Simulation summary

- SiO2 (amorphous, surface OH: 4.1 nm⁻²), band of the antisymmetric deformation of CH3 bonded to C (mixed with the scissor of CH2 bonded to two C; 2 modes per cell) at the reacting site before the step O-H* + O-Si(nPr)Cl2* → (O)2Si(nPr)Cl* + HCl (earlier: Si(nPr)Cl3 binds at O-H and loses Cl as HCl), A_cell = 1.5 nm²: r2SCAN+rVV10 (remark: one small patch, and a learned potential made the glass) share of the named motion in the band 74 %